Computed values

Crystal & Space group & Case & Theory & Mean NN distance [Å] & Extent of the slab's atomic coordinates along the surface normal [Å] & Shortest interatomic distance [Å] \\
\hline
Mg3YCu3 & P63/m & (0001) surface, 8.7 Å film & r2SCAN & 2.586 & 7.205 & 2.418 \\
In3SnBi & C2/m & (001) surface, 10.6 Å film & PBEsol & 3.146 & 9.514 & 3.134 \\